monoclinic ZrO2 [P21/c], F on O's site next to Ge on Zr's site, charge +1, on the O site with 3 Zr at 2.05 to 2.16 Å
functional: r2SCAN
Bader charge of Zr (one atom 3.2 Å from the defect's centre): 2.68 e
Bader charge of O (one atom 3.3 Å from the defect's centre): -1.36 e
Bader charge of O (one atom 3.4 Å from the defect's centre): -1.30 e
Bader charge of O (one atom 3.6 Å from the defect's centre): -1.35 e
Bader charge of O (one atom 3.7 Å from the defect's centre): -1.30 e
Bader charge of O (mean over 2 atoms 3.8 Å from the defect's centre): -1.33 e